ωB97M(2)//PBE0-D3(BJ) predicts that gaseous Co(iPr-amd)2 (iPr-amd: N,N'-diisopropylacetamidinato) has an energy of the doublet relative to the quartet of 22.6 kJ/mol. ωB97M-V/SMD//B3LYP-D4 with no outer waters gives the aqueous conversion of [Hf(C2H4NO2)(OH)5]²⁻ (pentagonal bipyramidal, singlet, ligand bound by 1 amine N and 1 carboxyl O) to [Hf(C2H4NO2)(OH)5]²⁻ (octahedral, singlet, ligand bound by 1 amine N) (ligand, in any protonation state: glycinate) (remark: not checked against measurements) a standard Gibbs energy change at 25 °C of 9.0 kJ/mol. optB88-vdW//rev-vdW-DF2 gives CCCHCHCHCHCHO* + O* → CCCHCHCHCHCO* + OH* on Cu(111) (remark: not checked against measurements) a reaction energy (each species adsorbed separately) of -0.08 eV. r2SCAN+rVV10 predicts that bare GaN(10-10) (remark: a thin slab's edges, which may be those of its other face) has a valence band maximum relative to the vacuum level of -5.86 eV and a conduction band minimum relative to the vacuum level of -3.90 eV. r2SCAN+rVV10 gives monoclinic P21/c HfO₂ with 3.12% cation-site Ca doping and 1.56% of O sites vacant for charge compensation (polar-phase (001) in-plane lattice, ε∥ = +1%, this phase in its lowest-energy epitaxial orientation, single quasirandom Hf₃₁CaO₆₃ supercell) (remark: not checked against measurements) a shortest edge of the pseudocubic cell of 5.071 Å, a middle edge of the pseudocubic cell of 5.222 Å and a longest edge of the pseudocubic cell of 5.288 Å. DFT (r2SCAN) predicts that LiNbO₃ in No. 161 (LiNbO₃-type, uniaxial tension along [0001], other stress components relaxed) (remark: past the first instability in r2SCAN) has a true tensile stress (at 12.5% tensile strain) of 21.4 GPa, a true tensile stress (at 15% tensile strain) of 23.9 GPa, a true tensile stress (at 17.5% tensile strain) of 25.4 GPa, a true tensile stress (at 20% tensile strain) of 26.0 GPa, a true tensile stress (at 22.5% tensile strain) of 25.8 GPa and a true tensile stress (at 25% tensile strain) of 25.5 GPa. rev-vdW-DF2 predicts that adsorbed Ti(CH₃)(NH₃)Cl₃ on N/Ti-terminated TiN(100) has a shortest bond from adsorbate Ti to surface N of 2.02 Å, a shortest bond from adsorbate Ti to surface Ti of 2.97 Å, a shortest bond from adsorbate C to surface Ti of 2.43 Å, a shortest bond from adsorbate H to surface Ti of 2.13 Å, a shortest bond from adsorbate Cl to surface Ti of 2.49 Å and a Ti-C bond length within the adsorbate of 2.22 Å. transition-state theory on HSE06-D3(BJ)//r2SCAN+rVV10 gives the reaction Cl* + aniline → NHPh* + HCl on Si(100)-(2×1) with Cl-Si-Si-Cl surface dimers (one Cl per dimer atom) (in-plane cell area 1.18 nm², pressure of the gas 10 Pa) (remark: not checked against measurements) a Arrhenius activation energy of desorption of the gaseous product (250 °C) of 0.15 eV and a log10 of the rate constant of desorption of the gaseous product in s⁻¹ (250 °C) of 12.0. optB88-vdW//r2SCAN+rVV10 predicts that the reaction O-H* + MoF6 → O-MoF5* + HF at a full inhibitor layer of ethanol (bound by EtOH + OH* → C2H5O* + H2O; 3.4 per nm²) on non-crystalline SiO₂ with 4.1 surface OH groups per square nanometer (slab cell with a surface area of 1.45 nm²) (remark: not checked against measurements; one patch of a glass that a learned potential made; the slab has a lower form) has a transition-state energy (relative to the separated reactants) of 1.10 eV, an activation barrier (from the adsorbed state) of 1.61 eV, a reaction energy (from the separated reactants to the adsorbed products) of 0.11 eV and a reaction energy (from the separated reactants to the separated products) of 0.45 eV. DFT (PBEsol) gives a gallium interstitial defect in sinoite (N₂OSi₂) (most stable configuration on the diffusion path) (remark: not checked against measurements) a lowest principal value of the elastic dipole (positive if it expands the crystal) (charge +1, Fermi level at the valence band top) of 3.2 eV, a middle principal value of the elastic dipole (positive if it expands the crystal) (charge +1, Fermi level at the valence band top) of 3.6 eV and a highest principal value of the elastic dipole (positive if it expands the crystal) (charge +1, Fermi level at the valence band top) of 8.4 eV. LAK + Boltzmann transport with a constant mean free path predicts that α-SiZr in No. 62 (r²SCAN geometry, b < c < a setting) (remark: the same calculation in r2SCAN missed its lab check) has an apparent carrier density from the size of the mean Hall coefficient at 295 K of 0.659 ×10²² cm⁻³ and a Hall mobility at 295 K per nm of mean free path of 3.01 cm²/(V s). DFT (r2SCAN) gives an O atom (bonded to 2 In and 1 Ga; 1.41 Å from the defect) at an O vacancy holding two H (charge +2; as one H on metal and a hydroxyl; the missing O was bonded to 3 In; nearest metals In at 2.0 Å, In at 2.1 Å, In at 2.3 Å, Zn at 3.1 Å and In at 3.2 Å) in amorphous InGaZnO4 (remark: such values missed their lab check; a learned potential made the glass) a quadrupole coupling C_Q of ¹⁷O of 3.05 MHz and a field-gradient asymmetry η of 0.23. rev-vdW-DF2 predicts that adsorbed layer of P atoms on Al/Ir-terminated IrAl(110) (lateral cell area: 1.02 nm²) has a work function (1.0 per nm²) of 5.16 eV, a mean Bader charge per adsorbate (1.0 per nm²) of -0.07 e, a work function (3.9 per nm²) of 5.32 eV, a mean Bader charge per adsorbate (3.9 per nm²) of -0.28 e, a work function (5.9 per nm²) of 5.33 eV and a mean Bader charge per adsorbate (5.9 per nm²) of -0.25 e. LAK on r2SCAN geometries gives an In atom (bonded to 5 O; to 6 O without the defect; 2.45 Å from the defect) at an O vacancy (charge 0; the missing O was bonded to 2 In, 1 Ga and 1 Zn; nearest metals Ga at 1.7 Å, In at 2.1 Å, In at 2.4 Å, Zn at 2.7 Å and Zn at 2.9 Å) in a-In–Ga–Zn–O with cation ratio In:Ga:Zn = 2:1:3 (remark: such values missed their lab check, which had only other elements; a learned potential made the glass; it may ionize in a larger cell) a quadrupole coupling C_Q of ¹¹⁵In of -251 MHz. r2SCAN+rVV10//PBE0-D3(BJ) gives the gas-phase reaction Al(N(CH3)2)2(Me-amd) → Al(CH3NC(CH2)NCH3)(N(CH3)2) + HN(CH3)2 (Me-amd: N,N'-dimethylacetamidinate) (remark: not checked against measurements) a reaction enthalpy at 298 K of 229.4 kJ/mol. DFT (PBEsol) predicts that rutile TiO₂ with 1 Ti replaced by Mg and 1 oxygen vacancy in a supercell of 12 formula units (lowest arrangement found, stress-free, space group Pm, the ideal rutile cell's axes a ≤ b, single domain at 0 K and fixed strain) (remark: the same calculation in r2SCAN+rVV10 missed its lab check; a very soft mode makes the permittivity uncertain along one axis; the cell is polar, so this may be a frozen ferroelectric's response; undoped rutile TiO2 comes out much too soft) has a lowest principal static permittivity of 116, a middle principal static permittivity of 121 and a highest principal static permittivity of 313.